| Formula | Case | Method | Remark | ¹⁷O quadrupole coupling C_Q (eQV_zz/h) [MHz] |
|---|---|---|---|---|
| a-InGaZnO$_4$ (cooling rate 3 K/ps) | O atom (bonded to 1 Ga and 3 Zn at 1.89 to 2.06 Å), defect-free, quenched sample 1 | LAK on r²SCAN geometries | such values missed their lab check; a learned potential made the glass; the sign means little, as η is near 1 | -2.16 |